Simulation summary

Crystal, Space group, System, Theory, Remark, Surface energy γ [J m⁻²]
NaMgScTeSe₂(11-20) surface, R3m, -, r2SCAN, -, 0.59
lithium zinc molybdenum oxide (Li₂Zn₂Mo₂O₉), P-3c1, (0001) surface plane, r2SCAN, -, 0.54
Ta-Nb-Re compound TaNbRe, I4mm, (103) surface plane, PBEsol, -, 3.03
cobalt manganese nitride (CoMn₃N₄), C2/m, (201) surface plane, r2SCAN, -, 1.34
In3S4, C2/m, (40-1) surface, r2SCAN, -, 0.19
Cu₂In₆O₅Br₅(001) surface, Pmmn, -, r2SCAN, -, 0.03
NF₃(211) surface, I-43m, -, r²SCAN+rVV10, -, 0.08
Bi6IrO12, R-3, (3-1-21) surface, r2SCAN, perhaps lowered by a distortion, 0.44
TaRe5Te8, P1, (100) surface, r²SCAN+rVV10, -, 0.40
magnesium aluminum titanium oxide (MgAl₂Ti₃O₁₀), Cm, (110) surface plane, r2SCAN, -, 1.03
potassium copper selenide (K₃Cu₅Se₅), C222₁, (132) surface plane, r²SCAN+rVV10, -, 0.33
cesium cadmium telluride (Cs₂Cd₃Te₄), Ibam, (010) surface plane, r²SCAN+rVV10, -, 0.32
Hf-Ta-Nb-Al compound Hf₄TaNbAl₂, Amm2, (122) surface plane, r2SCAN, -, 2.03
La-Sn-Bi compound LaSnBi, Cmcm, (021) surface plane, r2SCAN, -, 0.73
NaAuS, Ccc2, (100) surface, PBEsol, may be polar, 0.45
Co3Ni4CuSi16, R-3m, "(21-31) surface, no spin", r2SCAN, -, 1.49
Ag₃Sn₃Ge₂P₆(211) surface, I-43m, -, r²SCAN+rVV10, perhaps lowered by a distortion, 0.93
Cr2C, Pbcn, (111) surface, r2SCAN, -, 2.31
Cs2NaNi3RhTe6, R-3m, "(0001) surface, no spin", r2SCAN, -, 0.26
sodium copper sulfide (NaCuS), R3m, (11-26) surface plane, r²SCAN+rVV10, -, 0.44
Pt-Ga compound Pt₃Ga₇, Im-3m, (111) surface plane, r2SCAN, -, 0.98
SiB₄CP₄(0001) surface, R3m, -, r2SCAN, may be polar, 2.86
Cs4KSiBiAs2, P21/m, (10-1) surface, r2SCAN, -, 0.14
ScSbTe, P4/nmm, (101) surface, r²SCAN+rVV10, -, 0.61
cadmium aluminum oxide (CdAl₂O₄), R-3, (10-10) surface plane, r2SCAN, -, 1.38
V-W compound V₃W, R-3m, (11-20) surface plane, PBEsol, -, 2.92
Rb2CdZn2GeTe6, C2/c, (001) surface, r2SCAN, -, 0.15
copper aluminum sulfide (CuAl₂S₄), Fd-3m, (311) surface plane, r2SCAN, -, 0.43
Ti-Os-Ir-Al compound TiOsIrAl, F-43m, (100) surface plane, r2SCAN, -, 3.33
silver tin antimonide (AgSn₂Sb₃), Cc, (101) surface plane, r²SCAN+rVV10, -, 0.56
niobium sulfide (NbS₂), C2/m, (100) surface plane, r²SCAN+rVV10, -, 0.20
Ba₂LaGaTeSe₄(010) surface, Ima2, -, r2SCAN, -, 0.41